DFT results

r2SCAN, of the electrons alone, at long wavelengths run on Bi(TeO3)F (P2_1/c, monoclinic) finished: refractive index anisotropy (Δn) = 0.115, refractive index = 2.154